transition-state theory on rev-vdW-DF2//r2SCAN+rVV10 predicts that the etch step Cl2(g) → Cl (on 1 In and 1 P) + Cl (on 1 In), with the surface's In-P parted (Cl2 breaking its Cl-Cl bond) on clean InP(110) (1.47 nm² cell) (remark: not checked against measurements) has a log10 of the rate constant of crossing the barrier in s⁻¹ (from the adsorbed state, 600 °C) of 12.3.

r2SCAN predicts that a C–vacancy defect pair (C_N–V_N) in beta-Si3N4 (on the N site with 3 Si neighbours at a mean 1.73 Å and the N site with 3 Si neighbours at a mean 1.74 Å, net spin 1 μB at charge +1 and 0 μB at charge 0, in a metastable form at charge +1) (remark: one charge is never the lowest (negative U); from an extrapolated curve; such barriers missed their lab check, and real ones can be far lower) has a classical capture barrier from the configuration-coordinate curves (hole capture at charge 0) of 0.04 eV and a Marcus capture barrier (hole capture at charge 0) of 0.04 eV.

PBEsol ΔSCF on r2SCAN+rVV10 geometries predicts that a C atom (in C6H10; bonded to 2 H and 2 C; one of 2 alike) of reacted 3-hexyne (turned into C7H13 (with CH3 from the slab, on Si)) on amorphous SiO2 with 2.1 OSiMe3 and 2.1 OH per nm² (coverage 0.69 per nm²) (remark: not checked against measurements; one small patch, and a learned potential made the glass; the surface is metastable, as it has a lower form; other products may be lower) has a core-level C 1s binding-energy shift (relative to C bonded to 2 H and 2 C in gaseous hexyne) of -1.70 eV.

r2SCAN+rVV10//rev-vdW-DF2 gives gaseous Al2(NMe2)4(Me)2 in the saturated vapor over solid Al2(NMe2)4(Me)2 (molecular crystal, space group P21/c, 4 formula units per primitive cell, hypothetical packing copied from the Ga analogue, an ordered model of a disordered crystal) (remark: the same calculation in rev-vdW-DF2 missed its lab check on differences between like compounds; melting and decomposition are ignored) a mole fraction (at the temperature where the vapor pressure is 1 Torr) of 1.

harmonic transition-state theory on rev-vdW-DF2 gives the reaction Si2H6* + Cl* -> SiH3SiH2* + HCl* on silicon-terminated NbSi2(10-12) precovered with 9.1 Cl/nm² (1.53 nm² cell) (remark: this method missed its lab check on clean surfaces' barriers; the surface itself rearranges; the layer rearranges into a lower form than its reference; the layer rearranges into a higher form than its reference, and a lower one may exist; an adsorbed state may be short-lived; the layer has a lower arrangement that the search missed; the barrier may be too high, as the path starts above the reactants' lowest state; the search may have missed a lower arrangement of the layer; may include a further rebuilding of the surface) a log10 of the backward rate constant in s⁻¹ (300 °C, per site at unit coverages) of 2.1.

r2SCAN predicts that beryllium-doped SiGe (F-43m) with a dopant concentration of 7.3×10²⁰ atoms/cm³ (3.12% of the germanium replaced) (ordered alloy, periodic array of neutral dopants, at the undoped r2SCAN lattice, no spin-orbit coupling) (remark: not checked against measurements) has a band velocity relative to the undoped band's (corrected for the array's band folding, at the Fermi surface) of 0.99, a spectral weight kept by the unfolded band (at the Fermi surface) of 86 %, a share of the band on Be (at the Fermi surface) of 4.7 % and a share of the band on the replaced atom before doping (at the Fermi surface) of 1.9 %.

r2SCAN gives As on N's site next to F on N's site in wurtzite GaN [P63mc] (net spin 1 μB at charge +1 and 0 μB at charge 0) (remark: one charge is never the lowest (negative U); such values missed their lab check) an emission width at 0 K (hole capture at charge 0) of 0.40 eV.

ωB97X-D3(BJ) (ωB97X-V for some structures) gives the gas-phase ligand exchange Ru(acac)2(CO)2 + AlCl3 → Ru(acac)Cl(CO)2 + Al(acac)Cl2 (acac: acetylacetonate) a transition-state entropy at 298 K and 1 bar (relative to the separated reactants, singlet path, step 1 of 2) of -186.9 J/(mol K) and a zero-point contribution to the transition-state enthalpy (relative to the separated reactants, singlet path, step 1 of 2) of 0.3 kJ/mol.

r2SCAN predicts that the Ni-doped Σ3 (111)[1-10] coherent twin grain boundary of fcc Al (substituting for Al, 7.24 solute atoms per nm²) (remark: the solute's site lies off the boundary plane) has a shortest Ni-Al distance of 2.54 Å, a shortest Ni-Ni distance of 2.82 Å and an expansion normal to the boundary, relative to the clean one of -0.35 Å.

r2SCAN gives a Hf–N defect pair (Hf_Ge–N_O) in α-quartz GeO2 [P3_121] (in its lowest form at each charge) (remark: the supercell may bias an open shell's anisotropy; not checked against measurements) a slope of the formation energy with tensile biaxial strain in the (001) plane (charge +1, Fermi level at the valence band top) of -39 meV/%, a slope of the formation energy with tensile strain under uniaxial stress along [100] (charge +1, Fermi level at the valence band top, minimum over orientations) of -61 meV/% and a slope of the formation energy with tensile strain under uniaxial stress along [100] (charge +1, Fermi level at the valence band top, maximum over orientations) of 42 meV/%.

r2SCAN+rVV10 predicts that a neutral Ga atom on Si's site in biaxially strained (+3.0%) clean Si(001)-(2×1) (2.51 nm² cell) (remark: a bare dimer is flat rather than buckled in some state; a structure isn't fully relaxed; on this stretched face a flat dimer may be lower; the reference has a trapped carrier, so it depends on that one's depth) has a mean length of the Ga atom's bonds to the host (in the top atomic layer) of 2.40 Å, a mean length of the Ga atom's bonds to the host (in the third atomic layer (between the dimer rows)) of 2.43 Å, a mean length of the Ga atom's bonds to the host (in the fourth atomic layer (between the dimer rows)) of 2.43 Å and a mean length of the Ga atom's bonds to the host (in the ninth atomic layer) of 2.41 Å.

LAK on r2SCAN geometries gives BP (F-43m) with Sn on 3.12% of the B sites (1.3×10²¹ cm⁻³) (periodic array of neutral dopants, at the undoped r2SCAN lattice, no spin-orbit coupling) (remark: the same calculation in HSE06 missed its lab check) a calculated change in the band gap (undoped host with as many electrons in jellium) of -0.011 eV, an optical effective mass (undoped host with as many electrons in jellium) of 0.416 m_e and a unscreened plasma energy (undoped host with as many electrons in jellium) of 2.11 eV.

DD-PBE0 on r2SCAN geometries gives an extra Zn atom in amorphous Zn2SiO4 (mean over cells' lowest sites) (remark: not checked against measurements; a learned potential made the glass; a charge between them is left out, as it didn't stay on the guest) a transition level above valence band (+2/0) of 4.09 eV.

r2SCAN gives Sn5Cu6 [C2/c] (η′-phase structure, axes b < c < a, β = 98°, in shear on (110) along [-110], other stresses relaxed) a distance between the Cu-Sn neighbours that the load stretches most (at 0% shear strain) of 2.692 Å, a distance between the Cu-Sn neighbours that the load stretches most (at 1.4% shear strain) of 2.710 Å, a distance between the Cu-Sn neighbours that the load stretches most (at 3.5% shear strain) of 2.738 Å, a distance between the Cu-Sn neighbours that the load stretches most (at 7% shear strain) of 2.792 Å, a distance between the Cu-Sn neighbours that the load stretches most (at 10.5% shear strain) of 2.854 Å and a distance between the Cu-Sn neighbours that the load stretches most (at 14% shear strain) of 2.929 Å.

PBEsol ΔSCF on r2SCAN geometries predicts that a Li–vacancy defect pair (Li_Al–V_N) in wurtzite AlN (charge -1, atom: N with 3 Al at 1.82 to 1.83 Å and 1 Li at 1.97 Å, 2.0 Å from the defect) (remark: such values missed their lab check) has a core-level N 1s binding-energy shift (relative to the perfect crystal) of -1.55 eV.

HSE06 on r2SCAN+rVV10 geometries predicts that polar orthorhombic (Pca21) ZrO2 with uncompensated vacancies on 1.56% of the O sites ((111) film at 0% biaxial strain, Zr32O63 cell, uniform polarization reversal with oxygen crossing the cation planes, through Pbcm) has a calculated band gap (at the transition state) of 2.60 eV.